Calculated properties

Task: estimate the DFT-HSE06 result for the (C_Si–Mg_Si) defect complex in 4H-CSi (Si h site and Si k site, spin polarization 2 μB at q=0, 1 μB at q=-1, metastable atomic arrangement at q=-1) (remark: the spin is unsure).
Answer: transition level above valence band (0/-1) 0.74 eV and transition level below conduction band (0/-1) 2.40 eV

Task: estimate the DFT-PBEsol result for the band of the antisymmetric C-H stretch of CH3 bonded to N (the highest in wavenumber of 3 such; 2 modes per cell) at the reacting site after the step N-H* + Hf(NMe2)4 → N-Hf(NMe2)3* + HNMe2 on a-Si3N4 surface model with NH2 and NH terminations (areal densities of 4.3 and 4.3 nm⁻², respectively) (cell area 1.2 nm²) (remark: not checked against measurements; one small patch, and a learned potential made the glass; the product may have lower forms).
Answer: infrared intensity (per cell, field normal to the surface) 1.7 km/mol

Q: What does DFT (LDA) give for 6L WSe2 with AbA-BcB-CaC-AbA-CaC-AbA stacking (stacking written from the bottom layer up, anion sites capitalized) (remark: not checked against measurements)?
A: The lattice constant (fixed at the lone layer's) is 3.252 Å, the electrostatic potential step (vacuum above minus below) is -199.1 mV and the out-of-plane 2D polarization (positive upward) is -1.763 pC/m.

Task: estimate the RPBE + harmonic transition-state theory on rescaled rev-vdW-DF2 geometries and vibrations result for inward diffusion of H at the Mo(111) surface (1.9 H atoms/nm², from its most stable site on the surface to that up to 2.15 Å deep, no tunneling) (remark: the same calculation in rev-vdW-DF2 missed its lab check; run without spin, though it may be magnetic).
Answer: log10 of the rate constant in s⁻¹ (200 °C) -3.4, log10 of the rate constant in s⁻¹ (300 °C) -0.6 and log10 of the rate constant in s⁻¹ (400 °C) 1.4

Task: estimate the HSE06-D3(BJ)//r2SCAN+rVV10 result for the etch step *ZnCl + HCl(g) → *ZnCl-Cl + H (on 1 S) (HCl splitting its H-Cl bond; once the site has reacted with 1 HCl) on bare ZnS(110) (zinc-blende phase) (1.22 nm² surface cell) (remark: not checked against measurements; other bonds change too).
Answer: energy of the same dissociation (from the separated reactants to its lowest product found, which may be bonded otherwise than in the equation) -0.42 eV

Task: estimate the HSE06 on r2SCAN geometries result for an H atom (neighbours Zn at 1.81 Å (which has 3 O), In at 1.88 Å (3 O); nearest O at 2.78 and 2.86 Å) at an O vacancy holding one H (charge +1; as H on metal; the missing O was bonded to 2 In and 2 Zn; nearest metals Zn at 2.0 Å, In at 2.1 Å, In at 2.4 Å, Zn at 2.5 Å and Zn at 3.5 Å) in amorphous In-Ga-Zn oxide (In:Ga:Zn = 2:1:3) (remark: such values missed their lab check, which had only other elements; a learned potential made the glass).
Answer: quadrupole coupling C_Q of ²H 0.037 MHz and field-gradient asymmetry η 0.75

Task: estimate the r2SCAN+rVV10 result for a Cl atom (in Cl2Ga; bonded to Ga) of the adsorbed product of the step O-H* + GaCl3 → O-GaCl2* + HCl on hydroxylated (0001) surface of wurtzite ZnO with 5.6 bridging OH groups per nm² (coverage = 0.92/nm2) (remark: the slab has an unscreened polarization field; the product may have lower forms).
Answer: bond length Cl-Ga 2.15 Å and height above the adsorbate-free surface's top heavy atom 3.4 Å

Q: What does DFT-PBEsol give for Cl substituting for Si at the coincidence interface of B20 CoSi(001) with TiN(001) (A = 0.77 nm² per solute, coincidence lattice of 4:9 surface meshes, azimuthal rotation 0°, TiN strained by -2.4% and -2.4%) (remark: the same calculation in r2SCAN missed its lab check; an idealized interface, with no sites tried inside the TiN; the interface was relaxed in a higher electronic state)?
A: The Rice-Wang change in the work of separation per solute atom (negative if embrittling) (solute on the TiN fracture surface) is -1.09 eV.

Task: estimate the r2SCAN+rVV10 result for the etch step (*Si)3Si(OCH3) + H2O(g) → (*Si)2Si(OCH3)(OH) + *SiH (H2O breaking the Si-Si back bond) on Si(111), with one H on each top Si atom (1.15 nm² cell).
Answer: zero-point correction to the activation barrier (from the adsorbed state) -0.11 eV, zero-point correction to the transition-state energy (relative to the separated reactants) -0.05 eV, zero-point correction to the adsorption energy before reaction 0.06 eV and zero-point correction to the reaction energy (from the separated reactants to the product) 0.01 eV

Task: estimate the PBEsol on HSE06 geometries result for the (S_N–V_Al) defect complex in wurtzite AlN (charge 0, spin 1, about Cs symmetry, nucleus: Al with 4 N at 1.87 to 1.89 Å, 1.88 Å from the atom with the most spin, mean of 2 alike) (remark: the isotropic part lacks core polarization).
Answer: isotropic ²⁷Al hyperfine coupling a -11.8 MHz and axial ²⁷Al hyperfine coupling b (A∥ = a + 2b) 0.51 MHz

Q: What does B2GP-PLYP-D3(BJ)//ωB97X-D3(BJ) give for the gas-phase dissociative electron attachment e⁻ + Zr(OMe)4(SMe2) → Zr(OMe)3(SMe2)⁻ (as loosely held pieces) + OCH3 (remark: not checked against measurements)?
A: The thermochemical threshold energy at 0 K is 4.79 eV.

Task: estimate the DFT-r2SCAN result for an O atom (bonded to 3 Ga at 1.84 to 2.25 Å) in amorphous In-Ga oxide (In:Ga = 1:5) (defect-free, quenched sample 6) (remark: such values missed their lab check; a learned potential made the glass).
Answer: quadrupole coupling C_Q of ¹⁷O 5.47 MHz and field-gradient asymmetry η 0.26

Task: estimate the transition-state theory on RPBE with PBEsol's prefactor result for a single Au adatom at a square-microfacet (A-type) step on the Ru(0001) surface (remark: the same calculation in r2SCAN+rVV10 missed its lab check on barriers).
Answer: rate per path of descending the step by a hop (25 °C) 1.3e+09 s⁻¹, rate per path of descending the step by a hop (100 °C) 5.1e+09 s⁻¹, rate per path of descending the step by a hop (250 °C) 2.5e+10 s⁻¹ and rate per path of descending the step by a hop (400 °C) 5.9e+10 s⁻¹

Q: What does r2SCAN+rVV10 give for a loss peak (mostly the Ge-H stretch of GeH bonded to three Si) in the infrared difference spectrum (after less before, reacting groups only, field normal to the surface, 20 cm-1 line width) of the step Si-H* + Hf(NEtMe)4 → Si-Hf(NEtMe)3* + HNEtMe on Si0.5Ge0.5(100)-(2×1), with one H on each dimer atom (1.2 nm² cell) (remark: one random arrangement of the alloy; the product may have lower forms)?
A: The harmonic wavenumber is 2067 cm-1.

Q: What does r2SCAN ΔSCF on r2SCAN+rVV10 geometries give for an F atom (bonded to 2 Hf of the surface) of reacted MoF6 (split into F5MoO (with O from the slab, on Hf) and F (on Hf)) on hydroxylated (001) surface of monoclinic HfO2 with 7.6 bridging OH groups per nm² (coverage = 0.95/nm2) (remark: its lab check passed, but had no case like this; other products may be lower)?
A: The core-level F 1s binding energy (from the vacuum level of the adsorbate-free surface, calibrated to one measured line) is 690.61 eV.

Task: estimate the r2SCAN+rVV10//rev-vdW-DF2 result for CHC(O)CO* dissociation into CHCO* and CO* on Ir(100) (remark: not checked against measurements).
Answer: reaction energy (each species adsorbed separately) -1.48 eV

Task: estimate the transition-state theory on r2SCAN+rVV10 result for the reaction Ge-Se + HCl → Ge-Cl + H-Se of one molecule with one Ge-Se bond in non-crystalline GeSe2 (one scissile bond of 2.5 Å selected for a low-lying transition state, with 3 Se around the target Ge and 2 Ge around the leaving Se, whose other bond is at 93° to it) (remark: not checked against measurements; a learned potential made the glass; no tunnelling or back reaction).
Answer: log10 of the prefactor in s⁻¹ (including the zero-point term, 25 °C) 12.1, log10 of the rate constant in s⁻¹ (once the molecule is beside the bond, 400 °C) 6.5, log10 of the rate per bond in s⁻¹ (in equilibrium with the gas at 1 bar, 400 °C) 3.5, log10 of the prefactor in s⁻¹ (including the zero-point term, 400 °C) 11.5, log10 of the rate constant in s⁻¹ (once the molecule is beside the bond, 900 °C) 8.5 and log10 of the rate per bond in s⁻¹ (in equilibrium with the gas at 1 bar, 900 °C) 4.5

Task: estimate the DFT-r2SCAN result for Re dissolved in NTa (space group #189) (Δμi ≤ 0 and vacancy E_f ≥ 0 as the only bounds on the rich limits, no limits from other compounds) (remark: this method missed its lab check; may not be converged with the cell's size; this route is in doubt).
Answer: equilibrium activation energy of diffusion by Ta vacancies, from its most stable site (Ta-rich) 6.09 eV and equilibrium activation energy of diffusion by Ta vacancies, from its most stable site (N-rich) 3.39 eV

Q: What does DFT-r2SCAN give for interstitial Na at the Lomer edge dislocation in C (space group Fd-3m) (Burgers vector 1/2⟨110⟩, line along ⟨110⟩, glide plane (001), core structure: 5/7 ring, one defect per 10.1 Å of line) (remark: the crystal between the cell's cores is strongly sheared)?
A: The distance from Na to its nearest atom (in the bulk, charge +1) is 1.73 Å and the Löwdin charge of Na (in the bulk, charge +1) is 0.86 e.

Q: What does r2SCAN-D4//ωB97X-D3(BJ) give for the gas-phase ion-pair formation e⁻ + ZrCl3(dmae) → ZrCl2(dmae)⁺ + Cl⁻ + e⁻ (dmae: 2-dimethylaminoethoxo) (remark: not checked against measurements)?
A: The thermochemical threshold energy at 0 K is 7.05 eV.

Task: estimate the PBE0-D4//rev-vdW-DF2 result for the sublimation 1/2 Mg2(C10H18N2P)4(s) → MgC20H36N4P2(g) (C10H18N2P has SMILES CC(C)(C)c1n[n-]c(C(C)(C)C)p1) (P21/c molecular crystal, primitive cell of 2 formula units, disorder represented by an ordered model) (remark: the same calculation in rev-vdW-DF2 missed its lab check on differences between like compounds).
Answer: static sublimation energy (no vibrations) 210.8 kJ/mol and sublimation enthalpy at 298 K (estimated as the static energy minus 2RT) 205.9 kJ/mol

Task: estimate the binary-encounter-Bethe (BEB) theory on G0W0 levels//ωB97X-D3(BJ) result for gaseous Cu(Me-amd)2 (name: bis(N,N'-dimethylacetamidinato)copper) (remark: not checked against measurements).
Answer: total electron-impact ionization cross section at 50 eV 33.4 Å², total electron-impact ionization cross section at 70 eV 35.7 Å², total electron-impact ionization cross section at 100 eV 35.2 Å², total electron-impact ionization cross section at 200 eV 28.9 Å², total electron-impact ionization cross section at 500 eV 17.6 Å² and total electron-impact ionization cross section at 1000 eV 10.9 Å²

Task: estimate the harmonic transition-state theory on rev-vdW-DF2 result for the reaction SiHCl3* → SiHCl2* + Cl* on Si-terminated tetragonal MoSi2(112) precovered with 3.6 (Cp) per nm² (surface cell area 1.65 nm²) (remark: this method missed its lab check on clean surfaces' barriers; the layer rearranges into a higher form than its reference, and a lower one may exist; the barrier may be too high, as the path starts above the reactants' lowest state; the search may have missed a lower arrangement of the layer; DFT didn't follow the whole path).
Answer: log10 of the backward rate constant in s⁻¹ (300 °C, per site at unit coverages) -2.5

Task: estimate the rev-vdW-DF2//r2SCAN+rVV10 result for the reaction Al* + en(g) → Al(en)* (en = ethylenediamine) at a top Al atom (originally bonded to 6 F) on six-coordinate site of α-AlF3(01-12) (1.92 nm² surface cell) (remark: not checked against measurements).
Answer: reaction energy of the ligand's uptake -3.64 eV